Simulation summary

We ran RPBE//r2SCAN+rVV10 on the etch step (*Si)2(*SiH)Si(NH2) + HF(g) + HF(g) → (*Si)(*SiH)SiF(NH2) + *SiH + HF(g) (HF breaking the Si-Si back bond, with a second HF as the proton's relay) on Si(100)-(2×1) fully covered by NH₂–Si–Si–H dimers, all oriented the same way within the row (1.18 nm² cell) (remark: not checked against measurements; a better way to the gas may need less) and found that its desorption energy E_des of the volatile product is 0.17 eV.

When the decomposition of MoCl* to Mo* and Cl* on the (110) surface of Mo₃Si, Si-terminated and precovered with 5.9 Si per nm² (1.35 nm² cell) is calculated with RPBE//rev-vdW-DF2 (remark: this method puts whole depositions too far uphill; the surface itself rearranges; the products may have a lower form, or attract), the reaction energy for separately adsorbed reactants and products is 0.54 eV.

When Rh substituting for Mg in rock-salt magnesium monoxide (net spin 0 μB at charge +1 and 1 μB at charge 0) is calculated with HISS (remark: such values missed their lab check), the Franck–Condon relaxation energy in charge state +1 after a vertical transition from charge state 0 is 1.69 eV, the Huang–Rhys factor for lattice relaxation after the charge-state change 0 → +1, evaluated in charge state +1 is 23, the accepting-mode phonon energy ħΩ for charge state +1, along the +1/0 configuration coordinate is 70 meV, the Franck–Condon relaxation energy in charge state 0 after a vertical transition from charge state +1 is 1.82 eV, the Huang–Rhys factor for lattice relaxation after the charge-state change +1 → 0, evaluated in charge state 0 is 25 and the accepting-mode phonon energy ħΩ for charge state 0, along the +1/0 configuration coordinate is 68 meV.

We ran r²SCAN on an In atom (bonded to 6 O; 3.78 Å from the defect) at an O vacancy holding one H (charge -1; as H on metal; the missing O was bonded to 1 In, 1 Ga and 2 Zn; nearest metals Ga at 1.5 Å, Zn at 1.9 Å, In at 2.0 Å, Zn at 2.7 Å and Zn at 2.8 Å) in amorphous In-Ga-Zn oxide (In:Ga:Zn = 5:1:6) (remark: not checked against measurements; a learned potential made the glass; it may ionize in a larger cell; metals trap two of the electrons, and in HSE06 such forms are almost never as stable as charge +1; without the cell's charged background, about 0.2 eV higher per unit of positive charge; with the core hole its sign may differ) and found that its ΔE_B(In 1s, initial state) with respect to the pristine-film In average is -0.43 eV and its initial-state In 1s core-level shift (CLS) from the same atom's binding energy in the pristine structure is -0.09 eV.